Relaxed structures from a DFT study of BaSnO3 (Pm-3m); cubic perovskite structure, in tension along [111]

They can include metastable forms, forms that only their symmetry keeps from distorting, and reference structures, such as a clean host or a free molecule. Many lattices were held, and may come from another functional.

The crystal (BaSnO3), relaxed in r2SCAN with its tensile strain held at 1% and its other strains free:
{"group": "R-3m", "cell": {"a": 5.832, "c": 7.23}, "sites": [["Ba", "3a", 0, 0, 0], ["O", "9e", 0, 0.5, 0], ["Sn", "3b", 0, 0, 0.5]]}

The crystal (BaSnO3), relaxed in r2SCAN with its tensile strain held at 2.5% and its other strains free:
{"group": "R-3m", "cell": {"a": 5.812, "c": 7.338}, "sites": [["Ba", "3a", 0, 0, 0], ["O", "9e", 0, 0.5, 0], ["Sn", "3b", 0, 0, 0.5]]}

The crystal (BaSnO3), relaxed in r2SCAN with its tensile strain held at 5% and its other strains free:
{"group": "R-3m", "cell": {"a": 5.783, "c": 7.517}, "sites": [["Ba", "3a", 0, 0, 0], ["O", "9e", 0, 0.5, 0], ["Sn", "3b", 0, 0, 0.5]]}

The crystal (BaSnO3), relaxed in r2SCAN with its tensile strain held at 7.5% and its other strains free:
{"group": "R-3m", "cell": {"a": 5.756, "c": 7.696}, "sites": [["Ba", "3a", 0, 0, 0], ["O", "9e", 0, 0.5, 0], ["Sn", "3b", 0, 0, 0.5]]}

The crystal (BaSnO3), relaxed in r2SCAN with its tensile strain held at 10% and its other strains free:
{"group": "R-3m", "cell": {"a": 5.731, "c": 7.874}, "sites": [["Ba", "3a", 0, 0, 0], ["O", "9e", 0, 0.5, 0], ["Sn", "3b", 0, 0, 0.5]]}

The crystal (BaSnO3), relaxed in r2SCAN with its tensile strain held at 12.5% and its other strains free:
{"group": "R-3m", "cell": {"a": 5.709, "c": 8.053}, "sites": [["Ba", "3a", 0, 0, 0], ["O", "9e", 0, 0.5, 0], ["Sn", "3b", 0, 0, 0.5]]}

The crystal (BaSnO3), relaxed in r2SCAN with its tensile strain held at 15% and its other strains free:
{"group": "R-3m", "cell": {"a": 5.691, "c": 8.232}, "sites": [["Ba", "3a", 0, 0, 0], ["O", "9e", 0, 0.5, 0], ["Sn", "3b", 0, 0, 0.5]]}

The crystal (BaSnO3), relaxed in r2SCAN with its tensile strain held at 17.5% and its other strains free:
{"group": "R-3m", "cell": {"a": 5.675, "c": 8.411}, "sites": [["Ba", "3a", 0, 0, 0], ["O", "9e", 0, 0.5, 0], ["Sn", "3b", 0, 0, 0.5]]}

The crystal (BaSnO3), relaxed in r2SCAN with its tensile strain held at 20% and its other strains free:
{"group": "R-3m", "cell": {"a": 5.657, "c": 8.59}, "sites": [["Ba", "3a", 0, 0, 0], ["O", "9e", 0, 0.5, 0], ["Sn", "3b", 0, 0, 0.5]]}

The crystal (BaSnO3), relaxed in r2SCAN with its tensile strain held at 22.5% and its other strains free:
{"group": "R-3m", "cell": {"a": 5.645, "c": 8.769}, "sites": [["Ba", "3a", 0, 0, 0], ["O", "9e", 0, 0.5, 0], ["Sn", "3b", 0, 0, 0.5]]}

The crystal (BaSnO3), relaxed in r2SCAN with its tensile strain held at 25% and its other strains free:
{"group": "R-3m", "cell": {"a": 5.634, "c": 8.948}, "sites": [["Ba", "3a", 0, 0, 0], ["O", "9e", 0, 0.5, 0], ["Sn", "3b", 0, 0, 0.5]]}

The crystal (BaSnO3), relaxed in r2SCAN with its tensile strain held at 27.5% and its other strains free:
{"group": "R-3m", "cell": {"a": 5.626, "c": 9.127}, "sites": [["Ba", "3a", 0, 0, 0], ["O", "9e", 0, 0.5, 0], ["Sn", "3b", 0, 0, 0.5]]}

The crystal (BaSnO3), relaxed in r2SCAN with its tensile strain held at 30% and its other strains free:
{"group": "R-3m", "cell": {"a": 5.617, "c": 9.306}, "sites": [["Ba", "3a", 0, 0, 0], ["O", "9e", 0, 0.5, 0], ["Sn", "3b", 0, 0, 0.5]]}

The crystal (BaSnO3), relaxed in r2SCAN with its tensile strain held at 32.5% and its other strains free:
{"group": "R-3m", "cell": {"a": 5.607, "c": 9.485}, "sites": [["Ba", "3a", 0, 0, 0], ["O", "9e", 0, 0.5, 0], ["Sn", "3b", 0, 0, 0.5]]}

The crystal (BaSnO3), relaxed in r2SCAN with its tensile strain held at 37.5% and its other strains free:
{"group": "R-3m", "cell": {"a": 5.592, "c": 9.843}, "sites": [["Ba", "3a", 0, 0, 0], ["O", "9e", 0, 0.5, 0], ["Sn", "3b", 0, 0, 0.5]]}

The crystal (BaSnO3), relaxed in r2SCAN with its tensile strain held at 40% and its other strains free:
{"group": "R-3m", "cell": {"a": 5.584, "c": 10.022}, "sites": [["Ba", "3a", 0, 0, 0], ["O", "9e", 0, 0.5, 0], ["Sn", "3b", 0, 0, 0.5]]}

The crystal (BaSnO3), relaxed in r2SCAN with its tensile strain held at 35% and its other strains free:
{"group": "R-3m", "cell": {"a": 5.599, "c": 9.664}, "sites": [["Ba", "3a", 0, 0, 0], ["O", "9e", 0, 0.5, 0], ["Sn", "3b", 0, 0, 0.5]]}

The crystal (BaSnO3), relaxed in PBEsol with its tensile strain held at 1% and its other strains free:
{"group": "R-3m", "cell": {"a": 5.816, "c": 7.211}, "sites": [["Ba", "3a", 0, 0, 0], ["O", "9e", 0, 0.5, 0], ["Sn", "3b", 0, 0, 0.5]]}

The crystal (BaSnO3), relaxed in PBEsol with its tensile strain held at 2.5% and its other strains free:
{"group": "R-3m", "cell": {"a": 5.796, "c": 7.318}, "sites": [["Ba", "3a", 0, 0, 0], ["O", "9e", 0, 0.5, 0], ["Sn", "3b", 0, 0, 0.5]]}

The crystal (BaSnO3), relaxed in PBEsol with its tensile strain held at 5% and its other strains free:
{"group": "R-3m", "cell": {"a": 5.765, "c": 7.496}, "sites": [["Ba", "3a", 0, 0, 0], ["O", "9e", 0, 0.5, 0], ["Sn", "3b", 0, 0, 0.5]]}

The crystal (BaSnO3), relaxed in PBEsol with its tensile strain held at 7.5% and its other strains free:
{"group": "R-3m", "cell": {"a": 5.736, "c": 7.675}, "sites": [["Ba", "3a", 0, 0, 0], ["O", "9e", 0, 0.5, 0], ["Sn", "3b", 0, 0, 0.5]]}

The crystal (BaSnO3), relaxed in PBEsol with its tensile strain held at 10% and its other strains free:
{"group": "R-3m", "cell": {"a": 5.711, "c": 7.853}, "sites": [["Ba", "3a", 0, 0, 0], ["O", "9e", 0, 0.5, 0], ["Sn", "3b", 0, 0, 0.5]]}

The crystal (BaSnO3), relaxed in PBEsol with its tensile strain held at 12.5% and its other strains free:
{"group": "R-3m", "cell": {"a": 5.689, "c": 8.032}, "sites": [["Ba", "3a", 0, 0, 0], ["O", "9e", 0, 0.5, 0], ["Sn", "3b", 0, 0, 0.5]]}

The crystal (BaSnO3), relaxed in PBEsol with its tensile strain held at 15% and its other strains free:
{"group": "R-3m", "cell": {"a": 5.665, "c": 8.21}, "sites": [["Ba", "3a", 0, 0, 0], ["O", "9e", 0, 0.5, 0], ["Sn", "3b", 0, 0, 0.5]]}

The crystal (BaSnO3), relaxed in PBEsol with its tensile strain held at 17.5% and its other strains free:
{"group": "R-3m", "cell": {"a": 5.649, "c": 8.389}, "sites": [["Ba", "3a", 0, 0, 0], ["O", "9e", 0, 0.5, 0], ["Sn", "3b", 0, 0, 0.5]]}

The crystal (BaSnO3), relaxed in PBEsol with its tensile strain held at 20% and its other strains free:
{"group": "R-3m", "cell": {"a": 5.632, "c": 8.567}, "sites": [["Ba", "3a", 0, 0, 0], ["O", "9e", 0, 0.5, 0], ["Sn", "3b", 0, 0, 0.5]]}

The crystal (BaSnO3), relaxed in PBEsol with its tensile strain held at 22.5% and its other strains free:
{"group": "R-3m", "cell": {"a": 5.618, "c": 8.746}, "sites": [["Ba", "3a", 0, 0, 0], ["O", "9e", 0, 0.5, 0], ["Sn", "3b", 0, 0, 0.5]]}

The crystal (BaSnO3), relaxed in PBEsol with its tensile strain held at 25% and its other strains free:
{"group": "R-3m", "cell": {"a": 5.609, "c": 8.924}, "sites": [["Ba", "3a", 0, 0, 0], ["O", "9e", 0, 0.5, 0], ["Sn", "3b", 0, 0, 0.5]]}

The crystal (BaSnO3), relaxed in PBEsol with its tensile strain held at 27.5% and its other strains free:
{"group": "R-3m", "cell": {"a": 5.595, "c": 9.103}, "sites": [["Ba", "3a", 0, 0, 0], ["O", "9e", 0, 0.5, 0], ["Sn", "3b", 0, 0, 0.5]]}

The crystal (BaSnO3), relaxed in PBEsol with its tensile strain held at 30% and its other strains free:
{"group": "R-3m", "cell": {"a": 5.581, "c": 9.281}, "sites": [["Ba", "3a", 0, 0, 0], ["O", "9e", 0, 0.5, 0], ["Sn", "3b", 0, 0, 0.5]]}

The crystal (BaSnO3), relaxed in PBEsol with its tensile strain held at 35% and its other strains free:
{"group": "R-3m", "cell": {"a": 5.562, "c": 9.638}, "sites": [["Ba", "3a", 0, 0, 0], ["O", "9e", 0, 0.5, 0], ["Sn", "3b", 0, 0, 0.5]]}

The crystal (BaSnO3), relaxed in PBEsol with its tensile strain held at 37.5% and its other strains free:
{"group": "R-3m", "cell": {"a": 5.549, "c": 9.817}, "sites": [["Ba", "3a", 0, 0, 0], ["O", "9e", 0, 0.5, 0], ["Sn", "3b", 0, 0, 0.5]]}

The crystal (BaSnO3), relaxed in PBEsol with its tensile strain held at 32.5% and its other strains free:
{"group": "R-3m", "cell": {"a": 5.571, "c": 9.46}, "sites": [["Ba", "3a", 0, 0, 0], ["O", "9e", 0, 0.5, 0], ["Sn", "3b", 0, 0, 0.5]]}

The crystal (BaSnO3), relaxed in RPBE with its tensile strain held at 1% and its other strains free:
{"group": "R-3m", "cell": {"a": 5.95, "c": 7.375}, "sites": [["Ba", "3a", 0, 0, 0], ["O", "9e", 0, 0.5, 0], ["Sn", "3b", 0, 0, 0.5]]}

The crystal (BaSnO3), relaxed in RPBE with its tensile strain held at 2.5% and its other strains free:
{"group": "R-3m", "cell": {"a": 5.934, "c": 7.484}, "sites": [["Ba", "3a", 0, 0, 0], ["O", "9e", 0, 0.5, 0], ["Sn", "3b", 0, 0, 0.5]]}

The crystal (BaSnO3), relaxed in RPBE with its tensile strain held at 5% and its other strains free:
{"group": "R-3m", "cell": {"a": 5.906, "c": 7.667}, "sites": [["Ba", "3a", 0, 0, 0], ["O", "9e", 0, 0.5, 0], ["Sn", "3b", 0, 0, 0.5]]}

The crystal (BaSnO3), relaxed in RPBE with its tensile strain held at 7.5% and its other strains free:
{"group": "R-3m", "cell": {"a": 5.881, "c": 7.85}, "sites": [["Ba", "3a", 0, 0, 0], ["O", "9e", 0, 0.5, 0], ["Sn", "3b", 0, 0, 0.5]]}

The crystal (BaSnO3), relaxed in RPBE with its tensile strain held at 10% and its other strains free:
{"group": "R-3m", "cell": {"a": 5.859, "c": 8.032}, "sites": [["Ba", "3a", 0, 0, 0], ["O", "9e", 0, 0.5, 0], ["Sn", "3b", 0, 0, 0.5]]}

The crystal (BaSnO3), relaxed in RPBE with its tensile strain held at 12.5% and its other strains free:
{"group": "R-3m", "cell": {"a": 5.839, "c": 8.215}, "sites": [["Ba", "3a", 0, 0, 0], ["O", "9e", 0, 0.5, 0], ["Sn", "3b", 0, 0, 0.5]]}

The crystal (BaSnO3), relaxed in RPBE with its tensile strain held at 15% and its other strains free:
{"group": "R-3m", "cell": {"a": 5.822, "c": 8.397}, "sites": [["Ba", "3a", 0, 0, 0], ["O", "9e", 0, 0.5, 0], ["Sn", "3b", 0, 0, 0.5]]}

The crystal (BaSnO3), relaxed in RPBE with its tensile strain held at 17.5% and its other strains free:
{"group": "R-3m", "cell": {"a": 5.807, "c": 8.58}, "sites": [["Ba", "3a", 0, 0, 0], ["O", "9e", 0, 0.5, 0], ["Sn", "3b", 0, 0, 0.5]]}

The crystal (BaSnO3), relaxed in RPBE with its tensile strain held at 20% and its other strains free:
{"group": "R-3m", "cell": {"a": 5.797, "c": 8.762}, "sites": [["Ba", "3a", 0, 0, 0], ["O", "9e", 0, 0.5, 0], ["Sn", "3b", 0, 0, 0.5]]}

The crystal (BaSnO3), relaxed in RPBE with its tensile strain held at 22.5% and its other strains free:
{"group": "R-3m", "cell": {"a": 5.788, "c": 8.945}, "sites": [["Ba", "3a", 0, 0, 0], ["O", "9e", 0, 0.5, 0], ["Sn", "3b", 0, 0, 0.5]]}

The crystal (BaSnO3), relaxed in RPBE with its tensile strain held at 25% and its other strains free:
{"group": "R-3m", "cell": {"a": 5.775, "c": 9.127}, "sites": [["Ba", "3a", 0, 0, 0], ["O", "9e", 0, 0.5, 0], ["Sn", "3b", 0, 0, 0.5]]}

The crystal (BaSnO3), relaxed in RPBE with its tensile strain held at 27.5% and its other strains free:
{"group": "R-3m", "cell": {"a": 5.763, "c": 9.31}, "sites": [["Ba", "3a", 0, 0, 0], ["O", "9e", 0, 0.5, 0], ["Sn", "3b", 0, 0, 0.5]]}

The crystal (BaSnO3), relaxed in RPBE with its tensile strain held at 32.5% and its other strains free:
{"group": "R-3m", "cell": {"a": 5.748, "c": 9.675}, "sites": [["Ba", "3a", 0, 0, 0], ["O", "9e", 0, 0.5, 0], ["Sn", "3b", 0, 0, 0.5]]}

The crystal (BaSnO3), relaxed in RPBE with its tensile strain held at 35% and its other strains free:
{"group": "R-3m", "cell": {"a": 5.741, "c": 9.858}, "sites": [["Ba", "3a", 0, 0, 0], ["O", "9e", 0, 0.5, 0], ["Sn", "3b", 0, 0, 0.5]]}

The crystal (BaSnO3), relaxed in RPBE with its tensile strain held at 37.5% and its other strains free:
{"group": "R-3m", "cell": {"a": 5.729, "c": 10.04}, "sites": [["Ba", "3a", 0, 0, 0], ["O", "9e", 0, 0.5, 0], ["Sn", "3b", 0, 0, 0.5]]}

The crystal (BaSnO3), relaxed in RPBE with its tensile strain held at 30% and its other strains free:
{"group": "R-3m", "cell": {"a": 5.755, "c": 9.492}, "sites": [["Ba", "3a", 0, 0, 0], ["O", "9e", 0, 0.5, 0], ["Sn", "3b", 0, 0, 0.5]]}
